Calculated properties

Formula  System  Theory  Remark  Result
aqueous cleavage of the Hf-O bond of Hf(OH)3-OAl(OH)2(H2O) (a cluster model of doped or mixed HfO2) by F⁻  3 further explicit waters, etchant at 1 mol/L, a path on which the metal first binds the new group  r2SCAN-D4/SMD//B3LYP-D4  this method missed its lab check; the change with temperature is unreliable; the metal has fewer neighbors than in many solids, so may react far more easily than its film; the metal may hold too few waters; ωB97M-V's barriers on metals are below measured ones; forms with a further bridge, which can be much lower, were left out  per-bond log10 TST rate (rate in s⁻¹) for 1 M etchant at T = 80 °C 5.4
Al–N bond cleavage in Al(OH)2(H2O)-NHAl(OH)2(H2O) (AlN cluster model) by two HF molecules in aqueous solution  3 further explicit waters, etchant at 1 mol/L, its parts already together, a path on which the metal first binds the new group  LC-ωPBE-D3(BJ)/SMD//B3LYP-D4  this method missed its lab check; the change with temperature is unreliable; rough, as its top isn't a saddle; the metal has fewer neighbors than in many solids, so may react far more easily than its film; the metal may hold too few waters; ωB97M-V's barriers on metals are below measured ones; forms with a further bridge, which can be much lower, were left out  log10 of the Eyring rate constant per bond (s⁻¹) at 80 °C and 1 M preassociated etchant 4.1
Si-N hydrolysis reaction, assisted by H2PO4⁻, in aqueous etching of silicon nitride (modeled as a Si(NH2)3-NHSiH3 cluster)  3 further explicit waters, etchant at 1 mol/L, associative path  ωB97M-V/C-PCM//B3LYP-D4  this method missed its lab check; the change with temperature is unreliable; another path, with a much lower barrier, may be taken instead; ωB97M-V's Si-N barriers are far below those from measured etch rates  per-bond log10 TST rate (rate in s⁻¹) for 1 M etchant at T = 80 °C 3.1; per-bond log10 TST rate (rate in s⁻¹) for 1 M etchant at T = 160 °C 3.2
aqueous cleavage of the Hf-O bond of Hf(OH)3-OZr(OH)3 (a cluster model of doped or mixed HfO2) by HF with H3O⁺  3 further explicit waters, etchant at 1 mol/L, its parts already together, a path on which the metal first binds the new group  PBE0-D3(BJ)/SMD//B3LYP-D4  this method missed its lab check; the change with temperature is unreliable; another path, with a much lower barrier, may be taken instead; the metal has fewer neighbors than in many solids, so may react far more easily than its film; the metal may hold too few waters; ωB97M-V's barriers on metals are below measured ones; forms with a further bridge, which can be much lower, were left out  log10 of the Eyring rate constant per bond (s⁻¹) at 80 °C and 1 M preassociated etchant 3.2
bond-breaking attack of water aided by F⁻ on the Si–Si bond of the Si model cluster Si(SiH3)F2-SiH3 in aqueous solution  3 further explicit waters, etchant at 1 mol/L, associative path  r2SCAN-D4/SMD//B3LYP-D4  this method missed its lab check; the change with temperature is unreliable  per-bond log10 TST rate (rate in s⁻¹) for 1 M etchant at T = 80 °C 3.4
aqueous cleavage of the Si-Si bond of Si(SiH3)(PH2)(OH)-SiH3 (a cluster model of silicon with phosphorus) by OH⁻  3 further explicit waters, etchant at 1 mol/L, associative path  LC-ωPBE-D3(BJ)/SMD//B3LYP-D4  this method missed its lab check; the change with temperature is unreliable  per-bond log10 TST rate (rate in s⁻¹) for 1 M etchant at T = 80 °C 3.3
aqueous-phase attack of the H2F3⁻ ion that cleaves the Si–N bond of SiF3-N(SiH3)2 (a cluster representing silicon nitride)  3 further explicit waters, etchant at 1 mol/L, associative path  r2SCAN-D4/SMD//B3LYP-D4  this method missed its lab check; the change with temperature is unreliable; ωB97M-V's Si-N barriers are far below those from measured etch rates  per-bond log10 TST rate (rate in s⁻¹) for 1 M etchant at T = 80 °C 7.2
acid hydrolysis of the Ge–O bond in the GeO2 cluster model GeCl3-OGeH3 by aqueous H3O⁺  3 further explicit waters, etchant at 1 mol/L, associative path  LC-ωPBE-D3(BJ)/SMD//B3LYP-D4  this method missed its lab check; the change with temperature is unreliable  per-bond log10 TST rate (rate in s⁻¹) for 1 M etchant at T = 80 °C 0.6; per-bond log10 TST rate (rate in s⁻¹) for 1 M etchant at T = 160 °C 0.9